{"compound": "rhombohedral ScGeSbTe4", "space_group": "No. 160", "method": "optB86b-vdW", "remark": "doubtful: it includes the strain energy of another functional's geometry", "E_f [eV atom⁻¹]": -0.51}
{"compound": "LuInO3", "space_group": "P21/m", "method": "r2SCAN+D3(BJ)", "remark": "without LO-TO splitting", "highest optical phonon frequency at Γ [cm^-1]": 637}
{"compound": "Ca2OBrI", "space_group": "C2/m", "method": "r2SCAN+D4", "remark": "without LO-TO splitting", "highest optical phonon frequency at Γ [cm^-1]": 516}
{"compound": "TaMoSi", "space_group": "Fmmm", "method": "PBEsol", "aggregate compressional wave velocity VP [km s⁻¹]": 5.912, "transverse acoustic velocity vT in polycrystalline form [km s⁻¹]": 3.195, "elastic-constant Debye temperature TD [K]": 430.3}
{"compound": "orthorhombic Hf3ZrCN3", "space_group": "No. 47", "method": "MS0", "electronic DOS in a window of about ±0.2 eV centered on the Fermi energy [states/eV per atom]": 0.286}
{"compound": "cubic KSrRhH6", "space_group": "No. 216", "method": "r2SCAN", "lattice constant a [Å]": 7.732, "mass per unit volume [g/cm3]": 3.387, "mean nearest-neighbour (NN) spacing [Å]": 1.903, "shortest K nearest-neighbour distance [Å]": 2.747, "first-shell K bond distance (max.) [Å]": 2.747}
{"compound": "orthorhombic TaRuIrAl", "space_group": "No. 47", "method": "PBEsol", "electronic DOS in a window of about ±0.2 eV centered on the Fermi energy [states/eV per atom]": 0.470, "mean Fermi velocity ⟨vF⟩ [10⁵ m/s]": 4.945, "arithmetic mean of the Voigt and Reuss shear moduli [GPa]": 103.5, "aggregate Young's modulus Y (VRH) [GPa]": 274.3, "νH": 0.324, "aggregate compressional wave velocity VP [km s⁻¹]": 5.294}
{"compound": "Cs4H3Br", "space_group": "Pmmm", "method": "HSE06", "calculated energy gap [eV]": 3.51}
{"compound": "tetragonal SrMg2P2", "space_group": "No. 139", "method": "SOGGA11", "E_f [eV atom⁻¹]": -1.05}
{"compound": "triclinic Cs3LuBrCl5", "space_group": "No. 1", "method": "PBEsol", "arithmetic mean of the Voigt and Reuss shear moduli [GPa]": 3.32, "aggregate Young's modulus Y (VRH) [GPa]": 9.06, "νH": 0.362, "aggregate compressional wave velocity VP [km s⁻¹]": 2.046, "transverse acoustic velocity vT in polycrystalline form [km s⁻¹]": 0.951}
{"compound": "paramontroseite vanadium(IV) oxide", "system": "+5.4% shear strain between [001] and [100]", "method": "PET-OMat-S (machine-learned potential)", "remark": "doubtful: it relaxed to a cell whose proportions differ from the given one's by over 8%; without LO-TO splitting", "highest optical phonon frequency at Γ [cm^-1]": 782, "observed": "unstrained VO2 (low-temperature phase, P21/c): highest zone-centre phonon 710 cm⁻¹ (infrared-active, E perpendicular to a_m, infrared spectroscopy)"}
{"compound": "rhombohedral CuYTe2", "space_group": "No. 160", "method": "r2SCAN+D3(BJ)", "E_f [eV atom⁻¹]": -0.76}
{"compound": "tetragonal V3W", "space_group": "No. 123", "method": "r2SCAN", "electrical resistivity at 300 K [uOhm cm]": 17.3}
{"compound": "InAl7As5Bi3", "space_group": "R3m", "system": "on the lattice of InAl7As5Sb3", "method": "PBE0+SOC", "calculated energy gap [eV]": 0.63}
{"compound": "tetragonal Pt4AuCu", "space_group": "No. 123", "method": "r2SCAN", "E_f [eV atom⁻¹]": -0.03}
{"compound": "orthorhombic MgLaScPt2", "space_group": "No. 22", "method": "PBEsol", "electronic DOS in a window of about ±0.4 eV centered on the Fermi energy [states/eV per atom]": 0.734}